Calculated properties

mBEEF predicts that a neutral Al vacancy (site 1 of 2) in Ga2AlP3 (Pm) (24-atom cell) (remark: doubtful: the moment doesn't fit the electron count, so bands are partly filled on this k-mesh) has a net spin moment of the cell of 1.486 μB and a largest spin moment on one atom of 0.203 μB.
r²SCAN predicts that the point defect S_O in H4CrO2Cl2 (C2/m) (site fraction 1/6) (remark: not the ground state) has a net spin moment of the cell of 12 μB and a largest spin moment on one atom of 3.314 μB.
TM predicts that the point defect Ge_In in Mg2InPN4 (Pmn21) (site fraction 1/8) has a net spin moment of the cell of 0.925 μB and a largest spin moment on one atom of 0.200 μB.
r2SCAN+rVV10 predicts that Mg2Ac4Ni2O11N (Pm) (dopants close together) has a net spin moment of the cell of 2 μB and a largest spin moment on one atom of 0.824 μB.
rMS-RPBEl predicts that the point defect P_i× in ordered In0.75Al0.25P0.25Sb0.75 (Pmm2) (32-atom simulation cell) has a net spin moment of the cell of 0.999 μB and a largest spin moment on one atom of 0.197 μB.
r2SCAN+D3(BJ) gives Be substituting for Ga in Ga2S2Te (I41md) (1 in 16) a net spin moment of the cell of 1 μB and a largest spin moment on one atom of 0.377 μB.
TASK gives Bi substituting for Mo in WMoS2Te2 (R3m) (1 in 4) (remark: doubtful: the moment doesn't fit the electron count, so bands are partly filled on this k-mesh) a net spin moment of the cell of 0.558 μB and a largest spin moment on one atom of 0.100 μB.
GAM predicts that a neutral As vacancy (site 3 of 5) in Ga8P3As5 (R3m) (48-atom cell) (remark: doubtful) has a net spin moment of the cell of 0.378 μB and a largest spin moment on one atom of 0.041 μB.
r²SCAN gives the point defect As_Se (next to 4 La and 1 Se) in LaSe2 (C2/m) (site fraction 1/16) a net spin moment of the cell of 1 μB and a largest spin moment on one atom of 0.300 μB.
TASK gives the point defect O_i× in FeTi2O5 (Cmcm) (48-atom simulation cell) a net spin moment of the cell of 26 μB and a largest spin moment on one atom of 4.042 μB.
r²SCAN predicts that the point defect V_In× in In2GaAl3Sb6 (Pmm2) (48-atom simulation cell) (remark: doubtful) has a net spin moment of the cell of 0.163 μB and a largest spin moment on one atom of 0.026 μB.
r2SCAN+rVV10 gives a neutral O vacancy (site 3 of 5) in Ca2VMnO7 (Cm) (33-atom cell) a net spin moment of the cell of 8 μB and a largest spin moment on one atom of 2.363 μB.